We ran r2SCAN+SOC on the (001) facet of TiTaSn [I4/mmm, tetragonal] (slab thickness = 14.6 Å) and found that its vacuum work function is 4.02 eV.
We ran DFT-PBEsol on a (10-10) thin film of CrGe (chromium monogermanide) (approx. thickness 12 Å, Pb instead of the outermost Ge) and found that its vacuum work function is 4.16 eV.